First-principles data

crystal & system & theory & remark & result \\
\hline
non-crystalline In$_2$O$_3$ & O atom (bonded to 3 In; 3.35 Å from the defect) at an O vacancy (charge +2; the missing O was bonded to 3 In; nearest metals In at 2.2 Å, In at 2.6 Å, In at 2.7 Å, In at 3.4 Å and In at 3.7 Å) & DFT-r2SCAN & not checked against measurements; a learned potential made the glass; includes a lasting rearrangement of the glass; without the cell's charged background, about 0.2 eV higher per unit of positive charge; with the core hole its sign may differ & initial-state O 1s binding-energy shift (relative to its element's mean in the defect-free film) 0.13 eV; initial-state O 1s binding-energy shift (relative to the same atom without the defect) 0.28 eV \\
the 180° domain wall on (100) in polar orthorhombic (Pca21) HfO2 & with the tetragonal pattern reversed and the polar layers in register, at -2% biaxial strain across the polar axis & r2SCAN+rVV10 & not checked against measurements & wall energy 178.2 mJ/m²; barrier for the whole wall to move one step (with oxygen crossing the cation plane) 47.1 mJ/m²; field that removes the barrier for the whole wall to move at 0 K (with oxygen crossing the cation plane) 5.0 MV/cm; change in polarization across the wall (with oxygen crossing the cation plane) 133.8 μC/cm²; expansion across the wall -5 pm \\
amorphous Ga-Zn-O with Ga:Zn = 1:1 & O atom (neighbours Ga at 1.86 Å (which has 4 O), Ga at 1.91 Å (3 O), Ga at 1.92 Å (4 O); 3.04 Å from the defect) at an O vacancy (charge +1; the missing O was bonded to 1 Ga and 3 Zn; nearest metals Ga at 1.8 Å, Zn at 2.1 Å, Zn at 2.7 Å, Ga at 2.8 Å and Zn at 3.1 Å) & LAK on r2SCAN geometries & a learned potential made the glass; this form is never the stable one in HSE06 & net s spin on the atom (in its PAW sphere) 0.007 electrons; net p spin on the atom (in its PAW sphere) 0.040 electrons \\
amorphous InGaZnO4 of low density (4.75 g/cm³) & Zn atom (bonded to 4 O at 1.89 to 2.08 Å), defect-free, quenched sample 7 & r2SCAN with semicore states & such values missed their lab check; a learned potential made the glass & quadrupole coupling C_Q of ⁶⁷Zn 24.7 MHz \\